Simulation summary

According to r2SCAN + SOC, tetragonal Ni5SnTe2 (nickel tin telluride) (I4/mmm) has an orbital magnetic moment of tellurium with spins along c of 0.003 μ_B and an orbital moment per Te atom (M ∥ a) of 0.001 μ_B.

According to r2SCAN, Cu5AuZn6 (Cmmm) has an electric field gradient Vzz at Au of 4.85 ×10²¹ V/m², a ηQ(Au) of 0.47, a magnitude of the Au quadrupole coupling constant of 64.2 MHz and a highest zero-field quadrupole resonance frequency of the Au nuclei of 33.3 MHz.